Calculated properties

Within r2SCAN+rVV10, monoclinic Ca5PbTe6 (space group C2/m) is found to have a volume of 32.5 Å³ per atom.

tetragonal Sr2Au4Sn3Sb (space group P-4m2) was studied in r²SCAN, where its volume equals 25.5 Å³ per atom.